| Formula | Symmetry | Case | Method | Remark | Result | measured |
|---|---|---|---|---|---|---|
| ordered Sc0.5In0.5N | R-3m | -2.25% strain applied along the [0001] axis | PBEsol | without LO-TO splitting | highest zone-center phonon 589 cm-1 | - |
| tungsten hexachloride | Im-3m | +1% equibiaxial strain in (001) | HSE06 | - | computed band gap 2.60 eV | - |
| In3GaAl2N6 | P3m1 | -2.4% equibiaxial strain in (11-20) | PBEsol | - | strain normal to the (11-20) plane 2.180 % | - |
| GdGa2AlO6 | R3 | +1.5% strain applied along the [0001] axis | HSE06 | - | largest spin moment on one atom 6.844 μB | - |
| As2Sb2S3Te3 | Cm | - | HSE06@PBE | doubtful: the step to a band edge, which was taken from another method's bands, may not hold here | computed band gap 0.29 eV | - |
| CdZn2SSe2 | P3m1 | at 0.5 GPa | HSE06@PBE | - | computed band gap 2.25 eV | - |
| PdNi | R-3m | +2% biaxial strain in the (0001) plane, other dimensions held | WC | - | density of states within about 0.2 eV of the Fermi level 1.625 states/eV per atom; mean Fermi velocity 2.806 10⁵ m/s; spin polarisation near the Fermi level -79.95 %; largest spin moment on one atom 0.831 μB; energy relative to the unstrained cell 16.48 meV/atom; mean in-plane stress, positive in tension 9.206 GPa | - |
| Ti2N2O | Cmc2_1 | -2% equibiaxial strain in (100) | PBEsol | - | electron effective mass 0.98 m_e | - |
| niobium pentoxide | P2/m | - | SevenNet-0+D3(BJ) (machine-learned potential) | - | formation energy -2.52 eV/atom | formation enthalpy = -454 kcal/mol (high-temperature form, 298 K) |
| RuCrCN | P6_3mc | - | r²SCAN | - | volume 9.2 Å³/atom | - |
| Mn2BiAs | P-6m2 | - | r²SCAN | - | density of states within about 0.2 eV of the Fermi level 0.493 states/eV per atom; mean Fermi velocity 4.890 10⁵ m/s; spin polarisation near the Fermi level -16.55 %; largest spin moment on one atom 3.568 μB | - |
| GaSn | Imm2 | +1% equibiaxial strain in (001) | SevenNet-l3i5 (machine-learned potential) | doubtful: it relaxed to a cell whose proportions differ from the given one's by over 8% | energy relative to the unstrained cell 0.793 meV/atom; mean in-plane stress, positive in tension 0.542 GPa | - |